DFT results

C2H3N3O5SZn2 in Pnma; r²SCAN+rVV10 shifted to the HSE06 gap; refractive index at 589 nm (along a) 1.61; refractive index at 589 nm (along b) 1.72; refractive index at 589 nm (along c) 1.73
MnNaCl4 in C2/c, monoclinic; r²SCAN+U+rVV10 shifted to the HSE06 gap; refractive index at 589 nm (at 24° from c) 1.95; refractive index at 589 nm (at 8° from b) 1.99; refractive index at 589 nm (at 10° from a) 2.14